1. Co(0001) with adsorbed HCOOH: detailed balance with unit sticking on optB88-vdW//rev-vdW-DF2 (remark: the same calculation in rev-vdW-DF2 missed its lab check on binding energies) desorption rate constant at 200 °C, log10(k/s⁻¹) 9.4, desorption rate constant at 300 °C, log10(k/s⁻¹) 10.6, desorption rate constant at 400 °C, log10(k/s⁻¹) 11.4
2. adsorbed SiF₃CH₃ on Si-terminated CoSi₂(111): detailed balance with unit sticking on optB88-vdW//rev-vdW-DF2 (remark: the same calculation in rev-vdW-DF2 missed its lab check on binding energies) desorption rate constant at 200 °C, log10(k/s⁻¹) 12.1, desorption rate constant at 300 °C, log10(k/s⁻¹) 12.6, desorption rate constant at 400 °C, log10(k/s⁻¹) 12.9
3. SiCl₃OCH(CH₂N(CH₃)₂)(CH₃) on Si-terminated NiSi₂(111): detailed balance with unit sticking on r²SCAN+rVV10//rev-vdW-DF2 (remark: the same calculation in rev-vdW-DF2 missed its lab check on binding energies) desorption rate constant at 200 °C, log10(k/s⁻¹) 6.1, desorption rate constant at 300 °C, log10(k/s⁻¹) 8.3, desorption rate constant at 400 °C, log10(k/s⁻¹) 9.8
4. adsorption system AlH₃(N(CH₃)₃) on nickel (111): detailed balance with unit sticking on rev-vdW-DF2 (remark: this method missed its lab check on binding energies) desorption rate constant at 200 °C, log10(k/s⁻¹) -13.6, desorption rate constant at 300 °C, log10(k/s⁻¹) -8.3, desorption rate constant at 400 °C, log10(k/s⁻¹) -4.6
5. atomic I adsorbed on Si-terminated IrSi(011) (axes b < a < c): detailed balance with unit sticking on optB88-vdW//rev-vdW-DF2 (remark: the same calculation in rev-vdW-DF2 missed its lab check on binding energies) desorption rate constant at 200 °C, log10(k/s⁻¹) -12.9, desorption rate constant at 300 °C, log10(k/s⁻¹) -8.2, desorption rate constant at 400 °C, log10(k/s⁻¹) -4.9
6. Al(EtCp) adsorbed on Al/Ir-terminated IrAl(110): detailed balance with unit sticking on optB88-vdW//rev-vdW-DF2 (remark: the same calculation in rev-vdW-DF2 missed its lab check on binding energies) desorption rate constant at 200 °C, log10(k/s⁻¹) -18.6, desorption rate constant at 300 °C, log10(k/s⁻¹) -12.2, desorption rate constant at 400 °C, log10(k/s⁻¹) -7.8
7. MoOCl2 adsorbed on Si-terminated Mo5Si3(110): detailed balance with unit sticking on r²SCAN+rVV10//rev-vdW-DF2 (remark: the same calculation in rev-vdW-DF2 missed its lab check on binding energies) desorption rate constant at 200 °C, log10(k/s⁻¹) -23.5, desorption rate constant at 300 °C, log10(k/s⁻¹) -16.0, desorption rate constant at 400 °C, log10(k/s⁻¹) -10.8
8. CH3CH(CH3)CH3 adsorbed on Al-terminated θ-CuAl2(001): detailed balance with unit sticking on optB88-vdW//rev-vdW-DF2 (remark: the same calculation in rev-vdW-DF2 missed its lab check on binding energies) desorption rate constant at 200 °C, log10(k/s⁻¹) 10.9, desorption rate constant at 300 °C, log10(k/s⁻¹) 11.6, desorption rate constant at 400 °C, log10(k/s⁻¹) 12.0
9. RhF₆ on the Al/Rh-terminated (110) surface of RhAl: detailed balance with unit sticking on optB88-vdW//rev-vdW-DF2 (remark: the same calculation in rev-vdW-DF2 missed its lab check on binding energies; some starts fell apart, so it may be short-lived) desorption rate constant at 200 °C, log10(k/s⁻¹) -45.1, desorption rate constant at 300 °C, log10(k/s⁻¹) -34.6, desorption rate constant at 400 °C, log10(k/s⁻¹) -27.2
10. AlCp adsorbed on Al-terminated RuAl(100): detailed balance with unit sticking on r²SCAN+rVV10//rev-vdW-DF2 (remark: the same calculation in rev-vdW-DF2 missed its lab check on binding energies) desorption rate constant at 200 °C, log10(k/s⁻¹) 5.8, desorption rate constant at 300 °C, log10(k/s⁻¹) 7.4, desorption rate constant at 400 °C, log10(k/s⁻¹) 8.5
11. TiCpCl3 adsorbed on Al-terminated γ-TiAl(110): detailed balance with unit sticking on optB88-vdW//rev-vdW-DF2 (remark: the same calculation in rev-vdW-DF2 missed its lab check on binding energies) desorption rate constant at 200 °C, log10(k/s⁻¹) 5.9, desorption rate constant at 300 °C, log10(k/s⁻¹) 7.8, desorption rate constant at 400 °C, log10(k/s⁻¹) 9.0
12. H2 adsorbed on Al/Sc-terminated Al3Sc(111): detailed balance with unit sticking on optB88-vdW//rev-vdW-DF2 (remark: the same calculation in rev-vdW-DF2 missed its lab check on binding energies) desorption rate constant at 200 °C, log10(k/s⁻¹) 11.9, desorption rate constant at 300 °C, log10(k/s⁻¹) 12.2, desorption rate constant at 400 °C, log10(k/s⁻¹) 12.4